Calculated properties

1. delta-NbNi₃, (100) slab, slab thickness = 6.3 Å: DFT-r2SCAN mean NN distance 2.487 Å, vertical distance between the film's topmost and bottommost nuclei 4.170 Å, shortest interatomic distance 2.420 Å
2. Ta2NbN3 (P-62c): DFT-r2SCAN average DOS within approximately ±0.4 eV of the Fermi level 0.095 states/eV per atom